First-principles data

Q: What does r²SCAN+rVV10 with HSE06 band edges give for CuAlTe2(110) covered by Th3P4(110)?
A: The valence band offset of Th3P4 with respect to CuAlTe2 is -0.103 eV and the conduction band offset of Th3P4 with respect to CuAlTe2 is -1.67 eV.

Q: What does r²SCAN+rVV10 with HSE06 band edges give for BiGaO3(100) covered by t-HfO2(001)?
A: The valence band offset of HfO2 with respect to BiGaO3 is -0.720 eV and the conduction band offset of HfO2 with respect to BiGaO3 is 2.64 eV.

Task: estimate the r²SCAN+rVV10 with HSE06 band edges result for InBr(110) covered by AlAs(110).
Answer: valence band offset of AlAs with respect to InBr 0.00202 eV and conduction band offset of AlAs with respect to InBr 0.676 eV

Task: estimate the r²SCAN+rVV10 with HSE06 band edges result for GaF3(01-12) covered by Ca2ZnN2(001).
Answer: valence band offset of Ca2ZnN2 with respect to GaF3 7.18 eV and conduction band offset of Ca2ZnN2 with respect to GaF3 1.02 eV

Task: estimate the r²SCAN+rVV10 with HSE06 band edges result for CaPtO3(010) covered by SrNiF6(10-10).
Answer: valence band offset of SrNiF6 with respect to CaPtO3 -2.44 eV and conduction band offset of SrNiF6 with respect to CaPtO3 -1.71 eV

Q: What does r²SCAN+rVV10 with HSE06 band edges give for rhombohedral InSe(0001) covered by KNdTe2(0001) (remark: 4f levels left out)?
A: The valence band offset of KNdTe2 with respect to InSe is 1.68 eV and the conduction band offset of KNdTe2 with respect to InSe is 2.15 eV.

Task: estimate the r²SCAN+rVV10 with HSE06 band edges result for CaCl2(010) covered by BaO(100).
Answer: valence band offset of BaO with respect to CaCl2 4.65 eV and conduction band offset of BaO with respect to CaCl2 0.828 eV

Q: What does r²SCAN+rVV10 with HSE06 band edges give for cubic CdS(110) covered by Ga7Te10(01-12)?
A: The valence band offset of Ga7Te10 with respect to CdS is 1.39 eV and the conduction band offset of Ga7Te10 with respect to CdS is 0.765 eV.

Q: What does r²SCAN+rVV10 with HSE06 band edges give for Cs2S(100) covered by SrN2O6(100)?
A: The valence band offset of SrN2O6 with respect to Cs2S is -4.64 eV and the conduction band offset of SrN2O6 with respect to Cs2S is -2.08 eV.

Q: What does r²SCAN+rVV10 with HSE06 band edges give for Sr2Sn(001) covered by TiO2(100) [P4_2/mnm]?
A: The valence band offset of TiO2 with respect to Sr2Sn is -2.99 eV and the conduction band offset of TiO2 with respect to Sr2Sn is -0.143 eV.

Task: estimate the r²SCAN+rVV10 with HSE06 band edges result for F-43m GaAs(111)B on P63/mmc BaAgP(0001).
Answer: valence band offset of GaAs with respect to BaAgP -0.180 eV and conduction band offset of GaAs with respect to BaAgP 0.391 eV

Q: What does r²SCAN+rVV10 with HSE06 band edges give for Cmcm BaZnOS(011) on Fm-3m RbI(100)?
A: The valence band offset of BaZnOS with respect to RbI is 1.19 eV and the conduction band offset of BaZnOS with respect to RbI is -0.0397 eV.

Q: What does r²SCAN+rVV10 with HSE06 band edges give for Na2PtO2(001) covered by TiPtSn(110), fit 2?
A: The valence band offset of TiPtSn with respect to Na2PtO2 is 0.981 eV and the conduction band offset of TiPtSn with respect to Na2PtO2 is -1.00 eV.

Q: What does r²SCAN+rVV10 with HSE06 band edges give for ZnTe(100) covered by LaAsTe(101)?
A: The valence band offset of LaAsTe with respect to ZnTe is 0.00879 eV and the conduction band offset of LaAsTe with respect to ZnTe is -1.57 eV.

Task: estimate the r²SCAN+rVV10 with HSE06 band edges result for Ia-3 In2O3(100) on P-421m BaSe3(001).
Answer: valence band offset of In2O3 with respect to BaSe3 -1.51 eV and conduction band offset of In2O3 with respect to BaSe3 -0.763 eV

Task: estimate the r²SCAN+rVV10 with HSE06 band edges result for F-43m GaSb(111)A on R-3 ZnGeO3(0001).
Answer: valence band offset of GaSb with respect to ZnGeO3 3.91 eV and conduction band offset of GaSb with respect to ZnGeO3 0.0619 eV

Q: What does r²SCAN+rVV10 with HSE06 band edges give for cubic CdS(100) covered by FeP2(101)?
A: The valence band offset of FeP2 with respect to CdS is 0.609 eV and the conduction band offset of FeP2 with respect to CdS is 0.114 eV.

Q: What does r²SCAN+rVV10 with HSE06 band edges give for BaF2(110) covered by RbHoSe2(10-14), fit 2 (remark: 4f levels left out)?
A: The valence band offset of RbHoSe2 with respect to BaF2 is 5.11 eV and the conduction band offset of RbHoSe2 with respect to BaF2 is -1.16 eV.

Q: What does r²SCAN+rVV10 with HSE06 band edges give for La2Si2O7(011) covered by CaNb2O6(110)?
A: The valence band offset of CaNb2O6 with respect to La2Si2O7 is -1.32 eV and the conduction band offset of CaNb2O6 with respect to La2Si2O7 is -2.99 eV.

Task: estimate the r²SCAN+rVV10 with HSE06 band edges result for R-3 La4Ti3O12(01-12) on P42/mnm MgF2(101).
Answer: valence band offset of La4Ti3O12 with respect to MgF2 2.26 eV and conduction band offset of La4Ti3O12 with respect to MgF2 -2.88 eV

Task: estimate the r²SCAN+rVV10 with HSE06 band edges result for R-3 CaSnO3(0001) on Pmc21 AlInN2(010) [wurtzite (10-10)].
Answer: valence band offset of CaSnO3 with respect to AlInN2 -2.45 eV and conduction band offset of CaSnO3 with respect to AlInN2 -0.162 eV

Q: What does r²SCAN+rVV10 with HSE06 band edges give for BaTe(100) covered by K2SnCl6(100)?
A: The valence band offset of K2SnCl6 with respect to BaTe is -2.79 eV and the conduction band offset of K2SnCl6 with respect to BaTe is -1.14 eV.

Q: What does r²SCAN+rVV10 with HSE06 band edges give for LiH(100) covered by AlGaAs2(001) [zincblende (100)]?
A: The valence band offset of AlGaAs2 with respect to LiH is 1.48 eV and the conduction band offset of AlGaAs2 with respect to LiH is -0.731 eV.

Q: What does r²SCAN+rVV10 with HSE06 band edges give for InP(111)B covered by Na2Se(111), fit 2?
A: The valence band offset of Na2Se with respect to InP is -1.30 eV and the conduction band offset of Na2Se with respect to InP is 0.267 eV.